Computed values

r²SCAN+rVV10 run on MgNi3S4 in P-43m finished: E_f = -0.44 eV atom⁻¹
r2SCAN run on rhombohedral BeCd₃S₂Se₂ in R3m, -0.5% isotropic strain within the (10-10) plane finished: strain-induced change in total energy = 0.337 meV per atom, mean in-plane stress σ_∥ (positive = tensile) = -0.451 GPa